Computed values

With r2SCAN, we obtain for W3SiN5 in P-62m a mass density of 9.65 g/cm^3, an E_hull (compound itself excluded from the hull) of 261 meV/atom, a cohesive energy per atom of 6.32 eV/atom and a DOS at E_F of 0.16 per eV per atom.